Calculated properties

transition-state theory on ωB97M-V//r2SCAN+rVV10 gives the etch step (*NH)3SiF + HF(g) + HF(g) → (*NH)2SiF2 + *NH2 + HF(g) (HF breaking the Si-N back bond, with a second HF as the proton's relay; NH in place of three of the site's O neighbours) on hydroxylated low-cristobalite SiO2(101) with 4.9 non-geminal silanols per nm² (1.63 nm² surface cell) (remark: r2SCAN+rVV10 missed its lab check on barriers; a higher saddle may lie on the way; the products lie above the transition state; the saddle covers only a later part of the step) a log10 of the unimolecular rate constant in s⁻¹ at 25 °C, adsorbed state to transition state of 5.2, a log10 of the unimolecular rate constant in s⁻¹ at 250 °C, adsorbed state to transition state of 8.3 and a log10 of the unimolecular rate constant in s⁻¹ at 600 °C, adsorbed state to transition state of 10.0.
transition-state theory on ωB97M-V//r2SCAN+rVV10 with a CCSD(T) cluster correction gives the reaction Ge-H* + AlCl3 → Ge-Cl* + AlHCl2 (ligand's swap with surface hydrogen) on Ge(100)-(2×1), with one H on each dimer atom (1.28 nm² cell) (remark: not checked against measurements; the products lie above the transition state) a log10 of the rate coefficient in s⁻¹ for crossing the barrier out of the adsorbed state at 300 °C of 3.7 and a log10 of the rate coefficient in s⁻¹ for crossing the barrier out of the adsorbed state at 400 °C of 5.0.